{"compound": "gaseous In(O2CH)3", "system": "name: tris(formato)indium", "method": "binary-encounter-Bethe (BEB) theory on G0W0 levels//ωB97X-D3(BJ)", "remark": "not checked against measurements", "electron impact energy at maximum σ_ion [eV]": 97}
{"compound": "amorphous indium gallium oxide with an atomic In:Ga ratio of 1:5", "system": "Ga atom (bonded to 4 O; 3.52 Å from the defect) at an O vacancy with two H 3.9 and 4.1 Å away (charge 0; as two H on metals; the missing O was bonded to 3 Ga; the metals nearest to the vacant site are Ga at 2.1 Å, Ga at 2.1 Å, Ga at 2.8 Å, Ga at 2.9 Å and Ga at 2.9 Å)", "method": "HSE06 on r2SCAN geometries", "remark": "such values missed their lab check; a learned potential made the glass; includes a lasting rearrangement of the glass", "C_Q(⁷¹Ga) [MHz]": 18.4}